orthorhombic RuFeSi (space group Cmcm), (100) surface plane, 3.8 Å slab / DFT-HSE06 (remark: doubtful) / density of states N(E) averaged over approximately EF ± 0.2 eV: 0.417 states/eV per atom
cubic IrRhAl2 (space group Fm-3m), (110) surface plane, 8.4 Å slab / BEEF-vdW / density of states N(E) averaged over approximately EF ± 0.2 eV: 0.484 states/eV per atom
LiNbO3-type LiReO3, (11-20) surface plane, 5.1 Å slab / r2SCAN+rVV10 / density of states N(E) averaged over approximately EF ± 0.2 eV: 0.343 states/eV per atom
orthorhombic Ta3MoSi2 (space group Fmm2), (110) surface plane, 6.5 Å slab / DFT (LDA) / density of states N(E) averaged over approximately EF ± 0.2 eV: 0.655 states/eV per atom
orthorhombic SrMg2Ag (space group Cmcm), (001) surface plane, 12.6 Å slab / DFT-HSE06 / density of states N(E) averaged over approximately EF ± 0.2 eV: 0.460 states/eV per atom
hexagonal ScNiSn (space group P-62m), (10-10) surface plane, 6.2 Å slab / DFT-PBEsol / density of states N(E) averaged over approximately EF ± 0.2 eV: 0.706 states/eV per atom
tetragonal Ag8As (space group I4/mmm), (100) surface plane, 4.3 Å slab / DFT (LDA) (remark: doubtful) / density of states N(E) averaged over approximately EF ± 0.2 eV: 0.418 states/eV per atom
RhZn, slab model of the (110) surface, thickness ≈ 10 Å / OFR2 / density of states N(E) averaged over approximately EF ± 0.2 eV: 0.871 states/eV per atom